Al2TeS4 (I4/m) | r2SCAN | bulk modulus K 23 GPa
Ca3Ga2As2S2 (No. 166) | r2SCAN | bulk modulus K 62 GPa
Mn2Co2GaAl3 (No. 12) | r2SCAN | bulk modulus K 128 GPa
Zr2SiAsSe2 (No. 47) | r2SCAN | bulk modulus K 95 GPa
Li3InO3 (No. 148) | r2SCAN+rVV10 | bulk modulus K 108 GPa
ordered ScAs0.5P0.5 (No. 194) | r2SCAN | bulk modulus K 97 GPa
La2RhTaO7 (Imma) | r2SCAN | bulk modulus K 185 GPa
InAl3Sb4 (Pmn21) | r2SCAN | bulk modulus K 53 GPa
H2Si2O3 (No. 5) | r2SCAN+D4 | bulk modulus K 21 GPa
Ca2FeAlO6 (No. 14) | r2SCAN | bulk modulus K 190 GPa
LaCu3O4 (Pm-3n) | PBEsol | bulk modulus K 171 GPa
HfZrSiN4 (No. 74) | r2SCAN | bulk modulus K 246 GPa